Relaxed structures from a DFT study of interstitial H near the interface of amorphous HfO2 on amorphous SiO2

They can include metastable forms and reference structures, such as a clean host or a free molecule. Learned potentials proposed many of the starting structures, and made any amorphous part.

A periodic cell (HHf40O150Si35, charge -1), relaxed in r2SCAN:
226
Lattice="11 0 0 0 11 0 0 0 24.3671" pbc="T T T"
O 7.006 3.701 0.044
Hf 8.02 7.362 0.15
Si 7.958 2.384 0.167
Hf 3.289 10.784 0.219
O 1.165 3.258 0.566
O 0.741 8.748 0.552
O 6.989 1.281 0.925
Hf 4.307 7.626 0.894
O 9.276 2.817 1.056
Hf 10.567 4.641 1.15
O 6.223 8.019 1.219
O 1.61 0.278 1.256
O 9.012 8.728 1.41
Hf 10.784 10.419 1.371
O 8.699 5.841 1.494
Hf 7.238 10.107 1.488
O 3.954 0.928 1.869
O 3.428 9.309 1.88
O 8.978 0.168 1.981
Hf 2.18 2.107 2.084
O 0.644 5.884 2.28
O 4.157 3.422 2.524
O 3.44 6.741 2.477
Hf 5.634 1.994 2.697
O 0.142 1.413 2.886
O 5.82 10.83 2.932
O 7.362 3.046 2.979
O 0.193 9.165 2.996
Hf 9.229 1.913 3.109
O 9.813 4.14 3.224
Hf 1.631 7.667 3.229
Hf 7.899 5.002 3.25
O 7.525 9.169 3.316
O 1.502 3.469 3.424
Hf 9.326 8.32 3.43
Hf 3.72 10.487 3.506
Hf 4.022 5.127 3.678
O 5.985 5.541 3.653
O 2.515 1.019 3.928
Hf 0.393 5.012 4.331
O 8.361 6.704 4.342
O 8.186 0.628 4.375
O 10.929 7.138 4.407
O 2.756 8.793 4.469
O 5.344 1.734 4.631
O 2.196 6.014 4.583
Hf 6.675 10.143 4.872
Hf 1.132 2.007 5.038
O 10.016 2.36 5.179
O 4.686 10.22 5.226
O 3.891 3.931 5.319
O 9.286 9.133 5.327
O 7.67 4.469 5.463
O 6.163 8.211 5.476
O 4.486 6.337 5.584
O 0.303 0.197 5.737
O 1.292 3.92 5.827
Hf 6.555 6.258 5.761
O 10.199 5.339 6.029
Hf 9.215 0.373 6.098
Hf 9.867 7.343 6.237
Hf 4.133 8.42 6.151
Hf 4.471 2.262 6.359
O 2.449 1.702 6.635
Hf 9.12 3.66 6.611
Hf 2.776 5.208 6.589
O 7.306 10.7 6.71
O 8.089 6.854 7.079
O 0.496 8.09 7.135
O 8.395 1.879 7.161
Hf 0.836 10.128 7.31
O 2.79 9.779 7.357
O 4.909 0.623 7.54
O 3.195 7.066 7.477
O 5.942 2.956 7.591
O 9.806 10.383 7.807
O 3.456 3.758 7.941
O 5.102 8.826 7.896
O 0.021 3.112 8.006
O 1.284 5.558 8.015
O 5.892 5.839 8.044
Hf 6.783 1.057 8.251
Hf 1.858 2.318 8.537
O 8.824 4.313 8.508
O 0.908 0.541 8.746
Hf 1.703 7.455 8.812
Hf 7.842 6.125 8.987
Hf 4.049 10.405 8.964
Hf 10.872 4.694 9.246
O 9.863 6.578 9.214
Hf 5.135 4.077 9.265
Hf 4.934 7.432 9.332
O 3.376 1.367 9.508
O 0.47 9.01 9.58
O 6.117 10.538 9.611
O 8.468 1.218 9.656
O 3.208 8.538 9.659
O 6.971 7.706 9.778
Hf 10.097 10.903 9.783
O 6.013 2.29 10.044
O 3.874 5.835 9.953
O 6.893 4.725 10.205
O 1.418 3.579 10.274
O 1.125 6.325 10.495
Hf 8.001 3.005 10.591
O 9.102 9.335 10.666
O 9.871 3.805 10.909
Hf 10.458 7.732 10.887
O 4.023 3.693 11.044
Hf 7.08 9.433 11.018
O 10.835 1 11.199
O 5.14 8.404 11.243
O 3.874 10.644 11.222
Hf 4.191 1.725 11.436
Hf 2.708 5.17 11.577
O 8.944 6.703 11.766
Hf 0.311 2.733 11.905
Si 4.191 9.365 12.172
O 7.482 10.976 12.155
O 2.394 1.934 12.414
O 7.891 2.528 12.454
O 0.384 7.785 12.599
O 5.498 1.596 12.87
O 7.259 8.25 12.918
Si 7.067 1.25 13.05
O 1.032 4.446 13.017
O 2.919 8.774 12.957
O 3.661 5.918 13.06
Si 8.367 7.061 13.216
O 5.286 9.889 13.285
O 0.322 2.074 13.814
O 1.589 10.798 13.753
Si 1.77 1.379 13.854
O 7.679 5.806 13.94
Si 6.146 8.755 14.077
Si 0.038 7.55 14.152
O 9.424 7.756 14.237
O 5.161 7.55 14.25
Si 2.184 9.407 14.273
O 9.614 4.178 14.365
Si 0.222 4.547 14.489
Si 4.552 5.956 14.533
O 7.481 0.965 14.589
O 4.58 4.222 14.584
O 0.369 6.124 14.788
O 0.958 8.605 14.942
O 2.773 1.753 15.028
Si 8.266 4.789 15.077
O 7.084 9.424 15.217
H 5.836 5.845 15.362
O 3.268 9.627 15.438
O 7.096 3.77 15.564
Si 7.73 10.854 15.714
O 3.544 6.329 15.822
Si 5.466 3.797 15.881
O 0.699 3.858 15.874
O 9.299 10.864 16.172
O 4.986 2.272 16.302
O 8.794 5.635 16.364
Si 3.443 1.859 16.495
O 0.378 1.368 16.843
Si 3.413 9.912 17.011
O 6.983 0.202 17.098
Si 0.948 2.889 17.134
O 4.986 4.605 17.245
Si 4.277 6.071 17.243
O 3.196 0.476 17.291
Si 10.072 0.58 17.413
O 2.545 2.899 17.36
O 4.927 9.644 17.411
O 5.472 7.116 17.592
O 2.48 8.951 17.902
Si 8.928 5.688 17.965
Si 6.21 10.246 18.121
O 9.2 1.702 18.217
O 3.187 6.386 18.425
O 10.289 6.428 18.442
O 0.228 3.347 18.523
O 8.771 4.211 18.574
O 7.046 8.946 18.599
O 10.415 10.49 18.571
O 7.773 6.493 18.678
Si 6.508 7.425 18.768
Si 9.718 3.011 19.024
Si 2.652 7.797 19.029
O 5.902 0.127 19.435
O 1.238 7.564 19.716
Si 10.699 7.161 19.826
Si 9.876 10.136 20.064
O 5.907 7.121 20.243
O 3.645 8.38 20.201
O 9.877 8.525 20.173
O 8.387 10.699 20.355
Si 6.965 0.421 20.605
O 9.604 2.835 20.646
O 7.148 2.011 20.74
O 10.484 6.137 21.079
Si 4.664 7.56 21.16
O 10.84 10.854 21.168
Si 8.275 2.806 21.581
O 3.831 6.297 21.736
O 7.715 4.279 21.936
O 6.3 10.898 21.975
O 5.311 8.475 22.358
Si 0.37 0.33 22.614
O 0.931 1.873 22.579
Si 10.632 6.584 22.635
O 0.99 7.53 22.613
O 5.142 4.246 22.668
O 2.532 4.122 22.79
Si 3.813 5.151 22.893
O 1.683 10.299 22.939
O 8.475 2.035 23.016
Si 6.102 9.723 23.029
Si 6.646 4.632 23.115
O 9.379 7.445 23.12
Si 1.918 2.796 23.502
O 6.773 6.161 23.537
Si 1.54 8.703 23.544
O 10.748 5.351 23.696
O 10.399 0.047 23.847
O 7.482 9.348 23.793
O 3.133 8.644 23.866
O 3.067 1.792 24.054
O 3.891 5.929 24.301
O 5.252 10.299 24.304

A periodic cell (HHf40O150Si35, charge -1), relaxed in r2SCAN:
226
Lattice="11 0 0 0 11 0 0 0 24.3671" pbc="T T T"
O 6.997 3.667 0.058
O 3.92 5.818 0.051
Hf 8.005 7.371 0.106
Si 7.982 2.373 0.165
Hf 3.298 10.743 0.243
O 1.12 3.25 0.59
O 0.799 8.668 0.562
O 7.022 1.253 0.918
Hf 4.327 7.577 0.904
O 9.284 2.818 1.071
Hf 10.559 4.656 1.132
O 6.231 8.044 1.207
O 1.58 0.242 1.3
Hf 10.786 10.323 1.308
O 9.032 8.717 1.371
O 8.691 5.847 1.472
Hf 7.259 10.108 1.452
O 3.96 0.893 1.877
O 3.459 9.294 1.868
O 9.035 0.155 1.96
Hf 2.193 2.099 2.077
O 0.631 5.895 2.275
O 4.169 3.385 2.499
O 3.431 6.741 2.503
Hf 5.647 1.968 2.684
O 5.835 10.812 2.913
O 0.185 1.514 2.966
O 7.37 3.021 2.973
O 0.179 9.137 2.988
Hf 9.245 1.904 3.091
O 9.807 4.149 3.216
Hf 7.878 4.986 3.201
Hf 1.62 7.651 3.223
O 7.539 9.156 3.276
O 1.589 3.53 3.415
Hf 9.318 8.284 3.402
Hf 3.717 10.477 3.502
O 5.951 5.498 3.621
Hf 3.973 5.078 3.652
O 2.54 1.027 3.937
O 8.189 0.606 4.347
Hf 0.378 5.009 4.323
O 8.327 6.675 4.309
O 10.905 7.121 4.409
O 2.735 8.799 4.463
O 5.347 1.717 4.617
O 2.173 6.017 4.596
Hf 6.683 10.112 4.837
Hf 1.112 2.013 4.995
O 9.986 2.36 5.182
O 4.694 10.202 5.21
O 3.873 3.913 5.316
O 9.254 9.102 5.301
O 7.634 4.443 5.437
O 6.148 8.187 5.432
O 4.464 6.32 5.564
O 0.278 0.193 5.683
Hf 6.526 6.233 5.702
O 1.264 3.907 5.823
O 10.171 5.325 6.028
Hf 9.194 0.374 6.078
Hf 4.121 8.4 6.122
Hf 9.838 7.332 6.227
Hf 4.446 2.229 6.328
O 2.422 1.675 6.621
Hf 9.076 3.651 6.575
Hf 2.756 5.194 6.577
O 7.292 10.678 6.684
O 8.049 6.821 7.045
O 8.362 1.866 7.144
O 0.475 8.082 7.115
Hf 0.831 10.124 7.238
O 2.777 9.749 7.332
O 4.877 0.596 7.522
O 3.179 7.051 7.465
O 5.91 2.929 7.564
O 9.803 10.35 7.764
O 3.42 3.733 7.934
O 5.084 8.795 7.872
O 0.007 3.086 8.014
O 1.26 5.552 8.003
O 5.843 5.807 8.031
Hf 6.755 1.018 8.223
Hf 1.835 2.29 8.508
O 8.794 4.275 8.498
O 0.896 0.502 8.697
Hf 1.674 7.453 8.784
Hf 7.802 6.094 8.944
Hf 4.024 10.379 8.945
Hf 5.11 4.043 9.233
Hf 10.842 4.68 9.224
O 9.818 6.556 9.195
Hf 4.902 7.404 9.301
O 3.341 1.327 9.502
O 8.446 1.165 9.617
O 3.184 8.526 9.644
O 0.438 8.983 9.578
O 6.084 10.494 9.578
Hf 10.09 10.855 9.739
O 6.939 7.665 9.757
O 3.815 5.821 9.933
O 5.985 2.259 10.01
O 6.86 4.698 10.171
O 1.409 3.591 10.275
Hf 7.998 2.987 10.501
O 1.087 6.305 10.477
O 9.071 9.304 10.648
O 9.859 3.786 10.883
Hf 10.423 7.708 10.879
O 3.999 3.681 11.028
Hf 7.053 9.395 10.99
O 10.841 0.983 11.127
O 5.114 8.354 11.241
O 3.876 10.614 11.242
Hf 4.168 1.702 11.412
Hf 2.622 5.127 11.48
O 8.958 6.641 11.799
Hf 0.276 2.699 11.892
O 7.385 10.958 12.095
Si 4.178 9.322 12.173
O 2.374 1.935 12.393
O 7.878 2.521 12.357
O 0.37 7.843 12.574
O 5.472 1.609 12.852
O 7.263 8.206 12.899
Si 7.051 1.261 12.985
O 1.028 4.417 12.99
O 3.496 5.971 13.048
O 2.934 8.711 12.991
Si 8.378 7.032 13.238
O 5.256 9.775 13.327
O 1.679 10.79 13.747
Si 1.761 1.374 13.837
O 0.29 2.017 13.78
O 7.682 5.82 14.034
Si 0.055 7.587 14.132
Si 6.22 8.739 14.107
O 9.442 7.739 14.24
Si 2.227 9.399 14.307
O 9.666 4.227 14.417
Si 4.367 6.119 14.411
O 5.402 7.392 14.425
O 7.549 1.027 14.482
Si 0.275 4.582 14.48
O 5.091 4.673 14.585
O 0.457 6.16 14.734
O 0.962 8.635 14.943
O 2.736 1.817 15.008
O 7.179 9.483 15.142
Si 8.352 4.849 15.162
O 3.337 9.556 15.444
O 7.223 3.823 15.721
Si 7.674 10.978 15.699
O 0.813 3.889 15.834
O 3.587 6.367 15.828
Si 5.601 3.868 15.909
O 4.958 2.405 16.079
O 9.246 0.002 16.175
Si 3.479 1.878 16.446
O 8.846 5.74 16.418
O 0.369 1.434 16.839
O 6.739 0.41 16.892
Si 3.666 9.895 16.994
Si 0.977 2.929 17.128
O 3.411 0.472 17.205
O 5.011 4.651 17.211
Si 4.28 6.101 17.29
O 5.178 9.566 17.264
Si 10.033 0.681 17.41
O 2.577 2.867 17.372
O 5.509 7.058 17.676
H 7.843 9.605 17.775
O 2.693 9.01 17.941
Si 8.934 5.843 18.025
Si 6.486 10.17 18.081
O 9.185 1.833 18.203
O 3.138 6.388 18.406
O 10.345 6.519 18.431
O 0.22 3.456 18.475
O 10.419 10.597 18.558
O 8.763 4.369 18.658
O 7.837 6.766 18.699
Si 9.713 3.13 19.02
Si 6.392 7.372 19.004
Si 2.715 7.836 19.048
O 6.138 0.319 19.229
O 6.401 8.919 19.333
O 1.27 7.689 19.694
Si 10.745 7.245 19.816
Si 9.922 10.198 20.051
O 9.902 8.588 20.16
O 5.782 6.635 20.335
O 3.706 8.278 20.26
O 8.484 10.794 20.438
Si 7.003 0.449 20.545
O 9.623 2.897 20.64
O 7.154 2.035 20.829
O 10.52 6.178 21.037
O 10.972 10.846 21.126
Si 4.674 7.412 21.223
Si 8.311 2.825 21.601
O 6.263 10.832 21.849
O 3.717 6.29 21.894
O 7.749 4.295 21.984
O 5.393 8.365 22.353
Si 0.419 0.285 22.598
O 0.946 1.837 22.609
Si 10.635 6.585 22.603
O 0.988 7.536 22.588
O 5.139 4.223 22.678
O 2.522 4.082 22.842
Si 6.102 9.7 22.947
O 8.553 2.054 23.036
Si 3.803 5.097 22.978
O 1.739 10.269 22.977
Si 6.641 4.609 23.131
O 9.366 7.427 23.083
Si 1.892 2.772 23.548
Si 1.588 8.655 23.541
O 6.743 6.131 23.587
O 10.755 5.357 23.673
O 7.476 9.364 23.767
O 10.414 10.948 23.791
O 3.174 8.569 23.866
O 3.028 1.792 24.163
O 5.23 10.317 24.198

A periodic cell (HHf40O150Si35, charge -1), relaxed in r2SCAN:
226
Lattice="11 0 0 0 11 0 0 0 24.3671" pbc="T T T"
O 7.032 3.693 0.046
Hf 8.077 7.372 0.131
Si 7.991 2.381 0.169
Hf 3.354 10.801 0.214
O 1.225 3.29 0.56
O 0.85 8.772 0.607
O 7.028 1.279 0.939
Hf 4.36 7.631 0.886
O 9.307 2.816 1.062
Hf 10.605 4.627 1.144
O 6.277 8.013 1.207
O 1.682 0.3 1.273
O 9.065 8.725 1.404
Hf 10.849 10.452 1.402
O 8.732 5.85 1.497
Hf 7.274 10.098 1.48
O 4.014 0.93 1.866
O 3.484 9.314 1.873
O 9.014 0.157 1.983
Hf 2.26 2.139 2.061
O 0.662 5.888 2.274
O 4.17 3.409 2.519
O 3.462 6.731 2.458
Hf 5.667 1.98 2.703
O 0.155 1.391 2.889
O 5.849 10.815 2.937
O 7.383 3.047 2.978
O 0.211 9.171 3.017
Hf 9.234 1.899 3.1
O 9.824 4.136 3.223
Hf 7.915 5.004 3.224
Hf 1.638 7.658 3.196
O 7.541 9.135 3.295
O 1.508 3.472 3.396
Hf 9.349 8.303 3.406
Hf 3.741 10.484 3.495
O 5.992 5.527 3.646
Hf 4.021 5.12 3.675
O 2.55 1.034 3.912
Hf 0.393 5.009 4.32
O 8.371 6.686 4.347
O 8.173 0.608 4.359
O 10.932 7.125 4.394
O 2.761 8.78 4.448
O 5.349 1.718 4.629
O 2.201 5.999 4.572
Hf 6.684 10.095 4.85
Hf 1.12 1.985 4.987
O 9.999 2.329 5.161
O 4.695 10.19 5.216
O 3.875 3.899 5.31
O 9.267 9.116 5.309
O 7.658 4.442 5.455
O 6.152 8.173 5.451
O 4.48 6.298 5.579
O 0.286 0.171 5.684
Hf 6.543 6.224 5.735
O 1.272 3.889 5.807
O 10.186 5.315 6.017
Hf 9.2 0.352 6.076
Hf 4.117 8.383 6.124
Hf 9.824 7.314 6.209
Hf 4.442 2.217 6.34
O 2.416 1.656 6.612
Hf 9.105 3.626 6.583
Hf 2.749 5.166 6.582
O 7.298 10.658 6.697
O 8.371 1.847 7.147
O 8.059 6.818 7.077
O 0.45 8.058 7.13
Hf 0.826 10.097 7.24
O 2.777 9.741 7.324
O 3.124 7.043 7.427
O 4.883 0.572 7.526
O 5.914 2.901 7.58
O 9.8 10.336 7.768
O 3.421 3.699 7.925
O 5.073 8.753 7.887
O 10.996 3.058 7.992
O 1.246 5.506 8.013
O 5.843 5.785 8.046
Hf 6.762 0.991 8.229
Hf 1.822 2.258 8.509
O 8.797 4.264 8.483
O 0.892 0.47 8.707
Hf 1.648 7.412 8.789
Hf 4.018 10.351 8.942
Hf 7.791 6.057 8.97
Hf 5.114 4.014 9.23
Hf 10.82 4.633 9.242
O 9.796 6.507 9.249
Hf 4.888 7.383 9.334
O 3.334 1.291 9.485
O 8.426 1.128 9.643
O 3.161 8.495 9.639
O 0.408 8.943 9.601
O 6.079 10.462 9.593
Hf 10.082 10.806 9.749
O 6.917 7.622 9.802
O 3.787 5.787 9.89
O 5.969 2.215 10.034
O 6.868 4.641 10.185
O 1.377 3.529 10.274
O 1.058 6.254 10.47
Hf 7.977 2.919 10.58
O 9.048 9.279 10.678
O 9.837 3.716 10.898
Hf 10.391 7.664 10.904
O 3.987 3.643 10.986
Hf 7.032 9.366 11.016
O 10.799 0.932 11.146
O 3.853 10.592 11.245
O 5.084 8.35 11.268
Hf 4.181 1.675 11.387
Hf 2.594 5.083 11.433
Hf 0.278 2.634 11.932
O 8.894 6.662 11.851
Si 4.134 9.312 12.197
O 7.328 10.904 12.175
O 2.362 1.905 12.34
O 7.85 2.444 12.438
O 0.375 7.743 12.573
O 5.421 1.577 12.89
O 3.484 5.937 12.921
O 0.932 4.366 13.047
O 7.178 8.213 12.961
O 2.876 8.696 12.996
Si 6.986 1.206 13.061
Si 8.34 7.085 13.292
O 5.164 9.757 13.4
O 0.332 1.864 13.783
Si 1.874 1.43 13.86
O 2.076 10.868 14.04
Si 0.023 7.596 14.135
O 7.681 5.914 14.16
O 9.421 7.858 14.222
Si 6.093 8.668 14.161
Si 4.199 6.078 14.392
O 5.251 7.346 14.439
Si 2.286 9.327 14.391
O 9.592 4.229 14.522
Si 0.208 4.583 14.542
O 7.414 0.946 14.594
O 5.035 4.688 14.56
O 0.35 6.171 14.784
O 2.838 2.192 14.883
O 0.883 8.721 14.888
Si 8.343 4.953 15.296
O 7.019 9.398 15.261
O 3.16 6.257 15.59
O 3.327 9.151 15.6
Si 7.625 10.851 15.746
O 0.743 3.806 15.855
O 7.163 4.023 15.896
Si 5.529 4.095 15.996
O 5.012 2.579 16.243
O 9.173 10.868 16.248
Si 3.535 1.967 16.329
O 8.946 5.834 16.516
O 3.595 0.429 16.713
O 0.308 1.362 16.807
Si 3.511 9.874 17.028
O 6.777 0.24 17.056
Si 0.974 2.847 17.14
O 4.846 5.01 17.143
Si 3.107 5.631 17.22
H 5.641 6.3 17.28
O 6.241 7.09 17.314
Si 10.009 0.614 17.431
O 2.542 2.613 17.42
O 4.92 9.487 17.681
Si 9.127 5.812 18.117
O 3.461 7.036 18.148
O 2.411 9.447 18.132
O 9.152 1.762 18.224
Si 6.224 10.246 18.188
O 0.268 3.299 18.533
O 10.562 6.458 18.485
O 8.874 4.307 18.631
O 7.247 9.069 18.612
O 10.381 10.553 18.602
Si 6.806 7.503 18.744
Si 9.75 3.038 19.037
O 8.145 6.681 19.029
Si 2.752 8.137 19.062
O 5.962 0.147 19.495
O 1.413 7.662 19.791
Si 10.887 7.224 19.872
O 5.912 7.222 20.072
Si 9.931 10.17 20.11
O 10.025 8.566 20.225
O 3.711 8.586 20.321
O 8.446 10.71 20.481
Si 7.02 0.444 20.662
O 9.658 2.837 20.659
O 7.195 2.038 20.765
O 10.633 6.167 21.095
Si 4.751 7.63 21.101
O 10.916 10.905 21.187
Si 8.337 2.816 21.596
O 3.942 6.334 21.665
O 7.793 4.292 21.96
O 6.327 10.951 22.032
O 5.458 8.455 22.342
Si 0.437 0.36 22.636
O 1.003 1.9 22.594
O 5.201 4.267 22.64
Si 10.71 6.595 22.651
O 1.068 7.535 22.677
O 2.599 4.158 22.766
Si 3.882 5.198 22.831
O 8.527 2.034 23.029
Si 6.169 9.729 23.036
O 1.746 10.323 22.971
Si 6.699 4.635 23.114
O 9.447 7.454 23.116
Si 1.991 2.838 23.495
O 6.833 6.158 23.548
Si 1.617 8.726 23.575
O 10.789 5.352 23.706
O 7.555 9.369 23.8
O 10.473 0.069 23.875
O 3.219 8.674 23.853
O 3.13 1.834 24.082
O 3.945 5.969 24.247
O 5.317 10.279 24.329

A periodic cell (HHf40O150Si35, net moment 1 μB), relaxed in r2SCAN:
226
Lattice="11 0 0 0 11 0 0 0 24.3671" pbc="T T T"
O 7.037 3.697 0.078
Si 7.991 2.378 0.19
Hf 8.036 7.362 0.163
Hf 3.328 10.769 0.215
O 1.209 3.274 0.564
O 0.827 8.738 0.605
O 7.016 1.265 0.921
Hf 4.333 7.6 0.896
O 9.306 2.803 1.084
Hf 10.595 4.612 1.156
O 6.244 8.029 1.216
O 1.651 0.278 1.269
O 9.038 8.72 1.406
Hf 10.827 10.422 1.41
O 8.716 5.838 1.502
Hf 7.261 10.095 1.476
O 3.994 0.903 1.862
O 3.473 9.296 1.856
O 8.999 0.15 1.984
Hf 2.24 2.111 2.066
O 0.653 5.866 2.282
O 4.154 3.386 2.516
O 3.44 6.713 2.467
Hf 5.651 1.962 2.695
O 0.149 1.368 2.904
O 5.837 10.802 2.926
O 7.372 3.019 2.975
O 0.192 9.141 3.019
Hf 9.231 1.883 3.114
O 9.813 4.122 3.231
Hf 7.9 4.976 3.224
Hf 1.617 7.63 3.21
O 7.531 9.131 3.298
O 1.498 3.451 3.403
Hf 9.326 8.28 3.414
Hf 3.728 10.461 3.492
O 5.978 5.506 3.63
Hf 4.009 5.096 3.67
O 2.542 1.011 3.913
Hf 0.385 4.98 4.336
O 8.347 6.665 4.344
O 8.17 0.591 4.366
O 10.913 7.096 4.402
O 2.755 8.761 4.444
O 5.352 1.697 4.625
O 2.189 5.979 4.582
Hf 6.67 10.094 4.849
Hf 1.117 1.962 4.994
O 9.997 2.316 5.168
O 4.681 10.182 5.216
O 3.881 3.882 5.31
O 9.266 9.091 5.313
O 7.645 4.421 5.447
O 6.142 8.167 5.445
O 4.475 6.287 5.566
O 0.284 0.151 5.694
Hf 6.539 6.216 5.717
O 1.278 3.867 5.818
O 10.18 5.291 6.037
Hf 9.2 0.325 6.078
Hf 4.117 8.37 6.121
Hf 9.829 7.296 6.219
Hf 4.45 2.2 6.336
O 2.425 1.634 6.609
Hf 9.085 3.604 6.58
Hf 2.759 5.151 6.577
O 7.292 10.637 6.699
O 8.374 1.821 7.15
O 8.049 6.804 7.064
O 0.469 8.03 7.117
O 2.773 9.716 7.34
Hf 0.821 10.071 7.251
O 3.152 7.021 7.437
O 4.882 0.558 7.532
O 5.923 2.884 7.578
O 9.792 10.303 7.768
O 3.429 3.679 7.924
O 5.08 8.743 7.885
O 10.997 3.044 7.992
O 1.265 5.494 8.019
O 5.843 5.772 8.04
Hf 6.763 0.968 8.226
Hf 1.827 2.241 8.493
O 8.788 4.237 8.492
O 0.875 0.469 8.699
Hf 1.674 7.402 8.782
Hf 7.794 6.048 8.949
Hf 4.021 10.331 8.945
Hf 5.116 4.005 9.22
Hf 10.824 4.627 9.219
O 9.802 6.501 9.215
Hf 4.901 7.368 9.327
O 3.324 1.263 9.498
O 8.438 1.127 9.638
O 0.428 8.939 9.563
O 6.083 10.447 9.603
O 3.181 8.479 9.653
Hf 10.075 10.809 9.738
O 6.933 7.606 9.803
O 3.797 5.775 9.895
O 5.973 2.205 10.032
O 6.862 4.643 10.183
O 1.39 3.524 10.256
Hf 7.981 2.932 10.544
O 1.068 6.259 10.482
O 9.054 9.261 10.643
O 9.85 3.708 10.882
Hf 10.41 7.676 10.869
O 3.996 3.627 10.986
Hf 7.046 9.349 11.018
O 10.831 0.892 11.16
O 5.107 8.316 11.282
O 3.876 10.572 11.275
Hf 4.204 1.656 11.378
Hf 2.59 5.048 11.417
Hf 0.274 2.617 11.884
O 8.978 6.617 11.858
O 7.386 10.906 12.15
Si 4.188 9.295 12.215
O 2.386 1.902 12.341
O 7.859 2.466 12.411
O 0.368 7.921 12.546
O 5.45 1.557 12.887
O 1.041 4.357 12.946
Si 7.024 1.206 13.025
O 3.477 5.882 12.972
O 7.266 8.197 12.951
O 2.955 8.689 13.07
Si 8.391 7.038 13.283
O 5.263 9.742 13.382
Si 1.859 1.45 13.84
O 0.337 1.949 13.784
O 1.957 10.873 13.981
O 7.716 5.84 14.128
Si 0.061 7.617 14.092
Si 6.188 8.669 14.179
O 9.669 4.17 14.255
Si 4.335 6.016 14.323
O 5.418 7.236 14.284
O 9.459 7.766 14.268
Si 0.265 4.582 14.401
Si 2.276 9.373 14.386
O 7.483 0.964 14.558
O 5.049 4.576 14.583
O 0.466 6.163 14.623
O 2.816 2.158 14.913
O 0.937 8.675 14.932
Si 8.419 4.767 15.125
O 7.273 9.387 15.186
H 5.221 8.905 15.643
O 3.312 9.37 15.63
O 7.235 3.82 15.738
O 3.509 6.337 15.703
Si 7.737 10.879 15.706
O 0.728 3.925 15.804
Si 5.617 3.915 15.956
O 4.965 2.465 16.299
O 9.262 10.97 16.258
Si 3.406 2.046 16.41
O 9.138 5.473 16.39
O 0.347 1.493 16.87
O 6.824 0.241 16.982
O 3.089 0.585 17.001
Si 0.916 3.016 17.118
Si 3.312 10.01 17.115
O 5.085 4.854 17.19
Si 4.228 6.243 17.161
O 2.522 3.012 17.368
O 5.362 7.376 17.407
Si 10.053 0.706 17.469
O 4.75 9.848 17.756
Si 8.959 5.744 17.964
O 2.322 9.153 18.053
O 7.662 6.606 18.215
Si 6.174 10.399 18.173
O 9.176 1.844 18.253
O 3.12 6.553 18.303
O 0.172 3.535 18.47
O 10.237 6.554 18.508
Si 6.461 7.55 18.587
O 7.016 9.071 18.56
O 10.428 10.619 18.615
O 8.716 4.369 18.769
Si 9.706 3.146 19.074
Si 2.604 7.907 19.066
O 6.01 0.341 19.452
O 1.245 7.563 19.798
Si 10.69 7.227 19.898
O 5.901 7.123 20.047
Si 9.917 10.218 20.106
O 3.66 8.398 20.206
O 9.897 8.608 20.213
O 8.437 10.784 20.402
Si 7.039 0.538 20.664
O 9.694 2.908 20.69
O 7.228 2.121 20.811
O 10.464 6.171 21.112
Si 4.734 7.557 21.088
O 10.906 10.893 21.199
Si 8.377 2.882 21.646
O 3.943 6.279 21.686
O 7.822 4.349 22.02
O 6.343 10.957 21.99
O 5.427 8.486 22.241
O 0.983 1.873 22.605
Si 0.422 0.334 22.658
O 5.206 4.228 22.661
Si 10.648 6.583 22.673
O 1.014 7.516 22.652
O 2.591 4.117 22.763
Si 3.877 5.144 22.861
Si 6.151 9.732 22.994
O 1.727 10.287 22.972
O 8.558 2.064 23.051
O 9.404 7.455 23.15
Si 6.688 4.64 23.155
Si 1.973 2.809 23.507
O 6.76 6.171 23.578
Si 1.59 8.684 23.573
O 10.758 5.332 23.706
O 3.194 8.615 23.84
O 7.515 9.35 23.782
O 10.444 0.034 23.878
O 3.109 1.806 24.089
O 3.922 5.921 24.269
O 5.276 10.283 24.261
